First-principles data

compound, symmetry, case, theory, remark, result
the gas-phase reaction CH2CCCCH2 → CH2CCCCH + H, -, -, a collision-limit estimate on ωB97M(2)//PBE0-D3(BJ) with Lindemann falloff, not checked against measurements, "log10 of an upper bound on the rate constant in s⁻¹ (300 °C, in 100 Pa of N2) -13.1"
wurtzite GaN, P63mc, "interstitial F, net spin 0 μB at charge +1 and 1 μB at charge 0", HISS, a lower electronic state was found; one charge is never the lowest (negative U); one vibration describes it poorly; such values missed their lab check, "Huang Rhys factor (charge +1, from the geometry of charge 0) 72; effective phonon energy (charge +1, along the +1/0 configuration coordinate) 27 meV; effective phonon energy (charge 0, along the +1/0 configuration coordinate) 37 meV"
Nb2O5 in the amorphous state, -, "one H2 molecule, at rest in the deepest energy well of a single cell, centered 2.43 Å from the closest atom of the undisturbed matrix, with a closest contact of 2.16 Å between H and O", r²SCAN+rVV10, a learned potential made the glass, harmonic wavenumber of the guest with the glass held still (highest mode) 4220 cm-1; harmonic wavenumber of the guest with the glass held still (2nd highest mode) 710 cm-1; harmonic wavenumber of the guest with the glass held still (3rd highest mode) 470 cm-1; harmonic wavenumber of the guest with the glass held still (4th highest mode) 350 cm-1; harmonic wavenumber of the guest with the glass held still (5th highest mode) 280 cm-1; harmonic wavenumber of the guest with the glass held still (6th highest mode) 230 cm-1
aqueous GeH(SiH3)2-GeH3, -, before any attack on the bond shown by the dash, B3LYP-D4/C-PCM, -, Ge-Ge distance (bond to the leaving group) 2.440 Å